Relaxed structures from a DFT study of interstitial Na in HfZrO4 (P21)

They can include metastable forms and reference structures, such as a clean host or a free molecule. Learned potentials proposed many of the starting structures, and made any amorphous part.

A periodic cell (Hf16NaO64Zr16, charge +1), relaxed in r2SCAN with forces of up to 0.15 eV/Å left:
97
Lattice="-0.0046 0 10.5321 10.0993 0 5.2652 -0.0023 10.1551 5.266" pbc="T T T"
O 2.183 0.598 1.836
Zr 1.266 2.294 2.462
O 2.885 3.296 3.282
O 0.114 1.236 3.825
O 0.157 6.346 3.809
O 5.217 1.265 3.852
O 0.119 3.797 4.226
O 2.74 0.868 4.434
O 7.88 0.755 4.547
O 2.806 5.769 4.496
Hf 3.853 2.571 5.058
Hf 1.149 0.026 5.398
Hf 1.143 5.071 5.597
O 2.17 8.306 5.928
O 2.22 3.3 5.999
O 7.31 3.335 6.008
O 9.931 1.233 6.423
O 4.825 1.271 6.419
O 4.835 6.337 6.434
O 4.883 3.802 6.64
O 2.155 0.712 7.139
O 7.192 0.716 7.154
O 2.172 5.821 7.202
O 7.179 5.81 7.177
Zr 6.202 2.529 7.715
Zr 1.166 7.646 7.736
Zr 6.212 7.635 7.714
Zr 1.2 2.51 7.766
Zr 3.858 -0.001 8.034
Zr 3.892 5.083 8.041
Zr 8.8 5.027 8.056
Zr 3.902 10.132 8.056
O 7.889 3.235 8.628
O 2.883 3.273 8.611
O 2.878 8.342 8.609
O 7.907 8.34 8.605
O 0.157 1.248 9.104
O 5.216 1.258 9.098
O 0.19 6.334 9.115
O 5.234 6.347 9.101
O 5.244 3.804 9.314
O 0.186 8.879 9.312
O 5.213 8.882 9.328
O 0.172 3.787 9.397
O 7.864 0.717 9.802
O 2.816 0.769 9.78
O 2.856 5.823 9.768
O 7.89 5.827 9.818
Hf 3.874 2.535 10.344
Hf 8.93 7.605 10.328
Hf 8.894 2.508 10.378
Hf 3.84 7.589 10.367
Hf 1.204 5.063 10.639
Hf 6.242 5.066 10.673
Hf 6.206 10.15 10.678
O 2.238 3.29 11.236
O 7.268 8.373 11.224
O 2.204 8.456 11.195
O 7.267 3.291 11.25
O 4.84 1.261 11.712
O 9.893 1.268 11.714
O 4.933 6.36 11.687
O 9.862 6.349 11.752
O 4.898 3.805 11.915
O 4.865 8.881 11.92
O 9.909 8.877 11.899
O 9.948 3.801 12.044
O 2.382 6.008 12.27
O 7.186 0.697 12.427
O 7.202 5.768 12.46
Zr 1.173 7.688 12.934
Zr 6.245 2.525 12.99
Zr 6.252 7.639 12.966
Zr 8.883 0.006 13.31
Zr 4.025 5.123 13.268
Zr 8.869 10.121 13.297
Zr 8.889 5.072 13.355
Na 1.387 4.837 13.524
O 7.928 3.225 13.896
O 7.949 8.299 13.87
O 2.856 8.358 13.873
O 5.256 6.36 14.384
O 0.171 8.875 14.545
O 5.256 3.814 14.575
O 5.22 8.874 14.575
O 7.903 5.811 15.115
Hf 8.922 2.52 15.647
Hf 3.834 7.587 15.596
Hf 8.93 7.599 15.631
Hf 1.161 10.107 15.888
Hf 6.196 10.133 15.934
Hf 6.219 5.08 15.958
O 7.236 8.342 16.479
O 9.96 6.317 16.977
O 4.84 8.873 17.176
O 9.883 8.891 17.161
O 10.041 3.788 17.344
